Calculated properties

When HfVOs2P2 (space group P-62m) is calculated with DFT (r2SCAN), the strain at the best match to AlN(0001) that keeps its symmetry is 0.8 %, the smallest cell that fits AlN(0001) within 2% is 33 Å² and the strain at the best simple match to AlN(0001) is 0.8 %.